Simulation summary

We ran LAK on r2SCAN geometries on a Ga atom (bonded to 5 O; 3.21 Å from the defect) at an O vacancy holding two H (charge +2; as one H on metal and a hydroxyl; the missing O was bonded to 1 In, 1 Ga and 2 Zn; nearest metals Ga at 1.8 Å, In at 2.1 Å, Zn at 2.4 Å, Zn at 2.5 Å and In at 3.5 Å) in amorphous InGaZnO4 (cooled at 270 K/ps) (remark: such values missed their lab check; a learned potential made the glass) and found that its ⁷¹Ga QCC (C_Q) is 21.7 MHz.